First-principles data

Task: estimate the LAK on r2SCAN geometries result for an O atom (bonded to 1 In, 2 Ga and 1 Zn; 3.38 Å from the defect) at an O vacancy holding one H (charge -1; as H on metal; the missing O was bonded to 2 Ga and 1 Zn; nearest metals In at 2.0 Å, In at 2.1 Å, In at 2.4 Å, Ga at 2.8 Å and Ga at 3.5 Å) in non-crystalline InGaZnO₄ (remark: such values missed their lab check; a learned potential made the glass; it may ionize in a larger cell; metals trap two of the electrons, and in HSE06 such forms are almost never as stable as charge +1).
Answer: quadrupole coupling C_Q of ¹⁷O -1.95 MHz

Task: estimate the rev-vdW-DF2 result for the band of the bend of OH bonded to Si (one mode per cell) at the reacting site after the step O-H* + O-Hf(NEtMe)3* → (O)2Hf(NEtMe)2* + HNEtMe (earlier: Hf(NEtMe)4 binds at O-H and loses NEtMe as HNEtMe) on amorphous SiO2 with 4.1 OH per nm² (1.5 nm² cell) (remark: not checked against measurements; one small patch, and a learned potential made the glass; the product may have lower forms).
Answer: infrared intensity (per cell, field normal to the surface) 2.5 km/mol